crystal & symmetry & system & theory & remark & result \\
\hline
FeBi$_{2}$F$_{8}$ (iron bismuth fluoride) & C2/m, #12 & - & hybrid DFT (HSE06) & - & largest spin moment on one atom 3.595 μB \\
MgNbRuIr intermetallic & F$\bar{4}$3m, #216 & neutral ruthenium monovacancy (VRu), 32-site supercell, all Δμ = 0 relative to the elemental phases & GAM & - & formation energy 3.24 eV \\
Cu6ZnGa & P-6m2 & - & DFT (PBEsol) & - & density of states within about 0.4 eV of the Fermi level 0.296 states/eV per atom \\
Nb5Cr & Cmmm & (010) surface, 20.0 Å film & HSE12s & doubtful: it includes the strain energy of another functional's geometry & surface energy 2.22 J/m2 \\
Sc$_{4}$IrCu$_{2}$Zn intermetallic & R$\bar{3}$m, #166 & - & rev-vdW-DF2 & - & density of states within about 0.2 eV of the Fermi level 0.695 states/eV per atom \\
ScFeCo$_{2}$Sb$_{2}$ (scandium iron cobalt antimonide) & Pmn2$_{1}$, #31 & (010) slab, 8.2 Å slab & MACE-MPA-0 (machine-learned potential) & - & surface energy 1.07 J/m2 \\
Pd$_{7}$BiAs$_{2}$ (palladium bismuth arsenide) & Fmmm, #69 & neutral palladium monovacancy (VPd) (12-fold site), 30-site supercell, all Δμ = 0 relative to the elemental phases & DFT (r2SCAN) & - & formation energy 0.80 eV \\
B8 aluminum monophosphide & - & rhenium dopant on an aluminum site (ReAl), 1 of 24 replaced & hybrid DFT (HSE06) & - & density of states within about 0.4 eV of the Fermi level 0.174 states/eV per atom \\
SrAl$_{2}$Te$_{4}$ (strontium aluminum telluride) & P4/nbm, #125 & - & DFT (PBEsol) & - & elastic constant C13 15.99 GPa; elastic constant C33 73.31 GPa; elastic constant C44 18.21 GPa; Poisson's ratio (Hill average) 0.247; longitudinal speed of sound in a polycrystal 3.234 km/s; transverse speed of sound in a polycrystal 1.875 km/s \\
Bi2FeAlO6 & R-3 & neutral Fe-on-Bi antisite, 40-atom cell & hybrid DFT (HSE06) & not the ground state & calculated widest gap near the Fermi level 2.629 eV; calculated gap between filled and empty levels 2.629 eV; net spin moment of the cell 25 μB; largest spin moment on one atom 4.176 μB \\
Ga$_{4}$AlAs$_{2}$Sb$_{3}$ & Cm, #8 & neutral aluminum on the gallium site (AlGa) (next to 4 Sb), simulation box of 30 atoms & HISS & - & calculated widest gap near the Fermi level 1.469 eV; calculated gap between filled and empty levels 1.469 eV \\
CaY$_{3}$Si$_{8}$ (calcium yttrium silicide) & P$\bar{4}$m2, #115 & neutral yttrium monovacancy (VY) (site 2 of 2), 48-site supercell, all Δμ = 0 relative to the elemental phases & DFT (r2SCAN) & doubtful & formation energy 3.14 eV \\
FeIr$_{3}$ intermetallic & Pm$\bar{3}$m, #221 & - & BEEF-vdW & - & density of states within about 0.4 eV of the Fermi level 1.202 states/eV per atom; spin polarisation near the Fermi level 18.84 %; largest spin moment on one atom 2.617 μB \\
Zr$_{3}$N$_{2}$ (zirconium nitride) & R3m, #160 & (11$\bar{2}$0) slab, 4.8 Å slab & DFT (r2SCAN) & - & work function 3.24 eV \\
Sc$_{3}$Sb$_{2}$Te & - & (010) slab, parent-cubic {110} orientation, thickness of about 12 Å, with replacement of the outermost antimony by niobium & HSE03 & - & work function 3.59 eV \\
V$_{4}$Mo$_{3}$ intermetallic & R$\bar{3}$m, #166 & manganese dopant on a vanadium site ($\mathrm{Mn_{V}}$) (site 1 of 2), 1 of 16 replaced & hybrid DFT (HSE06) & - & density of states within about 0.4 eV of the Fermi level 0.627 states/eV per atom \\
TaNbFe$_{2}$B$_{2}$ (tantalum niobium iron boride) & Amm2, #38 & copper dopant on an iron site (CuFe) (next to 1 B, 4 Fe, 1 Nb and 4 Ta), 1 of 10 replaced & DFT (r2SCAN) & - & substitution energy 0.58 eV \\
Sn3Se4 & C2/m & (001) surface, 12.4 Å film & DFT (PBEsol) & - & surface energy 0.48 J/m2 \\
MoIr2Al8 & Immm & neutral Al-on-Ir antisite, 44-atom cell & DFT (r2SCAN) & - & density of states within about 0.4 eV of the Fermi level 0.302 states/eV per atom \\
ZrGa2Al & I-4m2 & (100) surface, 7.7 Å film & DFT (r2SCAN) & - & density of states within about 0.2 eV of the Fermi level 0.495 states/eV per atom \\
La$_{2}$AgCu intermetallic & - & (110) slab, roughly 8 angstroms thick & optB88-vdW & - & work function 2.49 eV \\
SrRh$_{2}$P$_{2}$ (strontium rhodium phosphide) & P3$_{2}$21, #154 & neutral strontium monovacancy (VSr), 30-site supercell, all Δμ = 0 relative to the elemental phases & r2SCAN+D3(BJ)-ATM & - & formation energy 4.19 eV \\
Co$_{4}$Cu intermetallic & P$\bar{6}$m2, #187 & silver dopant on a copper site (AgCu), 12.5% Ag substitution & PBEsol+DMFT & - & largest lasting moment of a d shell in the paramagnet 0.818 μB; largest instantaneous moment of a d shell 1.615 μB \\
In$_{2}$SnBi$_{2}$ intermetallic & C2/m, #12 & - & hybrid DFT (HSE06) & doubtful & density of states within about 0.4 eV of the Fermi level 0.398 states/eV per atom \\